First-principles data

* SiO2 on Si0.5Ge0.5(001) strained to Si, interstitial H (charge -1; 7.9 Å into the Si0.5Ge0.5 from the interface; nearest its centre are H at 0.0 Å, Si at 1.6 Å and Si at 2.4 Å) in a stack: PBEsol on HSE06 geometries (remark: atoms' shifts narrowly missed their lab check; one small model of the interface; the alloy is an ordered stand-in) initial-state Si 2p XPS shift produced by the defect at a single atomic site 4.4 Å from its center -0.23 eV, initial-state Ge 2p XPS shift produced by the defect at a single atomic site 4.5 Å from its center -0.20 eV, initial-state Si 2p XPS shift produced by the defect at a single atomic site 4.5 Å from its center -0.24 eV